harmonic transition-state theory on rev-vdW-DF2 run on the reaction NH3* → NH2* + H* on Mo(110) precovered with 7.1 NH per nm², 1.12 nm² cell (remark: this method missed its lab check on clean surfaces' barriers; the layer rearranges into a lower form than its reference; the layer has a lower arrangement that the search missed; counts from the reactant's rearranged layer; the search may have missed a lower arrangement of the layer) finished: 200 °C forward rate constant, log10(k/s⁻¹) = 7.6, 300 °C forward rate constant, log10(k/s⁻¹) = 8.4, 400 °C forward rate constant, log10(k/s⁻¹) = 9.1